DFT results

first intermediate of Si–Ge bond scission in Si(OH)3-Ge(SiH3)3 (SiGe cluster model) by aqueous OH⁻, 3 further explicit waters, etchant at 1 mol/L, associative path; at this point: adduct by ωB97M-V/SMD//B3LYP-D4 => Wiberg bond order between the central Si and the leaving Ge 0.59, net atomic charge of the silicon centre from intrinsic atomic orbitals 1.69 e, charge of the departing Ge atom in the intrinsic atomic orbital basis -0.43 e
second intermediate along the aqueous H2SO5 oxidation pathway of the Si-Ge bond in SiH(OH)2-GeH3, a model cluster for SiGe, 3 further explicit waters, etchant at 1 mol/L, its parts already together, multistep oxidation; at this point: adduct by ωB97M-V/SMD//B3LYP-D4 => Wiberg bond order between the central Si and the leaving Ge 0.90, net atomic charge of the silicon centre from intrinsic atomic orbitals 1.22 e, charge of the departing Ge atom in the intrinsic atomic orbital basis 0.19 e
TS1 for Si–Ge bond cleavage in SiH2(GeH3)-GeH3 (SiGe cluster model) by aqueous OH⁻, 4 further explicit waters, etchant at 1 mol/L, associative path; at this point: Si-O forms by ωB97M-V/SMD//B3LYP-D4 => Wiberg bond order between the central Si and the leaving Ge 0.98, net atomic charge of the silicon centre from intrinsic atomic orbitals 0.37 e, charge of the departing Ge atom in the intrinsic atomic orbital basis 0.21 e, Wiberg index of the developing Si···O bond 0.17